Simulation summary

| Crystal | Symmetry | Method | Lowest optical phonon frequency at Γ from r2SCAN+U (negative if imaginary) [cm-1] | max. phonon frequency at q = 0 (r2SCAN+U, without NAC) [cm-1] | Lowest phonon frequency at cell-doubling wave vectors (r2SCAN+U, negative if imaginary) [cm-1] | Lowest phonon frequency ω_min in r2SCAN+U (negative if imaginary, otherwise set to 0) [cm-1] | Highest lattice vibrational frequency from r2SCAN with a Hubbard U correction [cm-1] |
|---|---|---|---|---|---|---|---|
| Ba7Ca2Mn5O20 | R-3m | harmonic phonons (r2SCAN+U, with PBEsol+U's Born charges) | -29 | 882 | -29 | -29 | 901 |
| Mg2V3O8 | P63mc | harmonic phonons (r2SCAN+U, with PBEsol+U's Born charges) | -536 | 748 | -534 | -536 | 752 |